According to SevenNet-0 (machine-learned potential), cubic NbMnFeAl (F4̄3m) (remark: without LO-TO splitting) has a highest optical phonon frequency at Γ of 328 cm⁻¹.

At the r2SCAN meta-GGA level, the point defect V_Mg× in tetragonal Sr₂MgAu₄Si₃ (P4̄m2) (40-atom supercell, elemental reference states) (remark: doubtful: it includes the strain energy of another functional's geometry) shows a ΔEf of 0.69 eV.